Calculated properties

Compound  Symmetry  Theory  Result
NiIr2O6  P321  HSE06 hybrid DFT  calculated band gap 0.0 eV
C$_{11}$H$_{11}$N$_3$S$_2$  P$\bar{1}$, triclinic  r2SCAN+rVV10  nearest neighbours (C–H) 1.08 Å; nearest neighbours (C–N) 1.30 Å; nearest neighbours (C–C) 1.39 Å; nearest neighbours (C–S) 1.66 Å; nearest neighbours (N–S) 1.69 Å